gaseous AsH(NEtMe) (name: (ethylmethylamido)hydridoarsenic) was studied in ωB97M-V//ωB97X-D3(BJ) (remark: not checked against measurements), where its adiabatic electron affinity EA_ad equals 0.94 eV.
Within CCSD(T)//ωB97X-D3(BJ), gaseous NbH (name: niobium monohydride) (remark: not checked against measurements; a ground state's spin is unsure) is found to have an adiabatic electron affinity EA_ad of 0.84 eV and a vertical photodetachment energy of the anion of 0.84 eV.
gaseous Sn(allyl)Me3 (name: (allyl)trimethyltin) was studied in B2GP-PLYP-D3(BJ)//ωB97X-D3(BJ) (remark: not checked against measurements; the ion is at best metastable), where its adiabatic electron affinity EA_ad equals -0.49 eV and its vertical photodetachment energy of the anion equals 0.71 eV.
gaseous NiCpF (name: (cyclopentadienyl)fluoronickel) was studied in PBE0-D3(BJ)//ωB97X-D3(BJ) (remark: not checked against measurements; the double hybrid and the other functionals disagree), where its adiabatic electron affinity EA_ad equals 1.14 eV.
Within ωB97M-V//ωB97X-D3(BJ), gaseous CF3I (name: trifluoroiodomethane) (remark: not checked against measurements) is found to have an adiabatic electron affinity EA_ad of 1.19 eV and a vertical photodetachment energy of the anion of 2.84 eV.
gaseous Hf(NEt2)2 (name: bis(diethylamido)hafnium) was studied in r2SCAN-D4//ωB97X-D3(BJ) (remark: not checked against measurements; more diffuse functions might bind the anion more), where its adiabatic electron affinity EA_ad equals 0.37 eV and its vertical photodetachment energy of the anion equals 0.33 eV.
gaseous CuCp(C2Me2) (name: (2-butyne)(cyclopentadienyl)copper) was studied in PBE0-D3(BJ)//ωB97X-D3(BJ) (remark: not checked against measurements; the ion is at best metastable; a dipole-bound anion wouldn't show in this basis), where its adiabatic electron affinity EA_ad equals 0.06 eV.
gaseous SeOF3 (name: trifluorooxoselenium) was studied in CCSD(T)//ωB97X-D3(BJ), where its adiabatic electron affinity EA_ad equals 5.16 eV.
Within CCSD(T)//ωB97X-D3(BJ), gaseous MoMeF (name: fluoro(methyl)molybdenum) (remark: not checked against measurements; a ground state's spin is unsure) is found to have an adiabatic electron affinity EA_ad of 1.07 eV and a vertical photodetachment energy of the anion of 1.96 eV.
gaseous Hf(SiH3)(OMe)3 (name: trimethoxo(silyl)hafnium) was studied in r2SCAN-D4//ωB97X-D3(BJ) (remark: not checked against measurements; the ion is at best metastable; a dipole-bound anion wouldn't show in this basis), where its adiabatic electron affinity EA_ad equals -0.11 eV.
Within ωB97M-V//ωB97X-D3(BJ), gaseous RuOI (name: iodooxoruthenium) (remark: not checked against measurements; a ground state's spin is unsure) is found to have an adiabatic electron affinity EA_ad of 2.66 eV.
gaseous Si2H6 (name: disilane) was studied in B2GP-PLYP-D3(BJ)//ωB97X-D3(BJ) (remark: not checked against measurements; the ion is at best metastable), where its adiabatic electron affinity EA_ad equals -0.66 eV and its vertical photodetachment energy of the anion equals 0.57 eV.
Within PBE0-D3(BJ)//ωB97X-D3(BJ), gaseous ZnEt(SiMe3) (name: ethyl(trimethylsilyl)zinc) (remark: not checked against measurements; the ion is at best metastable) is found to have an adiabatic electron affinity EA_ad of -0.17 eV and a vertical photodetachment energy of the anion of 0.39 eV.
gaseous Fe(C2H4)(CO)2 (name: dicarbonyl(ethylene)iron) was studied in ωB97M-V//ωB97X-D3(BJ) (remark: not checked against measurements; spin-contaminated), where its adiabatic electron affinity EA_ad equals 1.30 eV.
gaseous CHF2CFCHF2 was studied in ωB97M-V//ωB97X-D3(BJ) (remark: not checked against measurements), where its adiabatic electron affinity EA_ad equals 2.06 eV.
Within B2GP-PLYP-D3(BJ)//ωB97X-D3(BJ), gaseous SiEt2Cl (name: chlorodiethylsilicon) is found to have an adiabatic electron affinity EA_ad of 1.52 eV.
Within PBE0-D3(BJ)//ωB97X-D3(BJ), gaseous Nb(NMe2)3 (name: tris(dimethylamido)niobium) (remark: not checked against measurements; a ground state's spin is unsure) is found to have an adiabatic electron affinity EA_ad of 0.27 eV and a vertical photodetachment energy of the anion of 1.11 eV.
gaseous MoO(Me-amd) (name: (N,N'-dimethylacetamidinato)oxomolybdenum) was studied in PBE0-D3(BJ)//ωB97X-D3(BJ) (remark: not checked against measurements; a ground state's spin is unsure), where its adiabatic electron affinity EA_ad equals 0.23 eV and its vertical photodetachment energy of the anion equals 0.29 eV.
gaseous CH2CFCH2 was studied in ωB97M-V//ωB97X-D3(BJ) (remark: not checked against measurements), where its adiabatic electron affinity EA_ad equals 0.89 eV.
gaseous SiHClBrI (name: bromochloroiodosilane) was studied in CCSD(T)//ωB97X-D3(BJ) (remark: not checked against measurements), where its adiabatic electron affinity EA_ad equals 1.05 eV and its vertical photodetachment energy of the anion equals 2.56 eV.
gaseous CF3CF=CHF (name: (Z)-1,2,3,3,3-pentafluoropropene) was studied in CCSD(T)//ωB97X-D3(BJ) (remark: the ion is twisted about the double bond; the ion is at best metastable), where its adiabatic electron affinity EA_ad equals -0.15 eV.
Within ωB97M-V//ωB97X-D3(BJ), gaseous ZnEt(OH2) (name: aqua(ethyl)zinc) (remark: not checked against measurements) is found to have an adiabatic EA (anion relaxes to weakly associated fragments) of 1.13 eV.
gaseous HfCpBr2 (name: dibromo(cyclopentadienyl)hafnium) was studied in r2SCAN-D4//ωB97X-D3(BJ) (remark: not checked against measurements; a ground state's spin is unsure), where its adiabatic electron affinity EA_ad equals 0.75 eV and its vertical photodetachment energy of the anion equals 0.89 eV.
gaseous AlH3(OMe2) (name: (dimethyl ether)trihydridoaluminium) was studied in r2SCAN-D4//ωB97X-D3(BJ) (remark: not checked against measurements; the ion is at best metastable; a dipole-bound anion wouldn't show in this basis), where its adiabatic EA (anion relaxes to weakly associated fragments) equals -0.25 eV.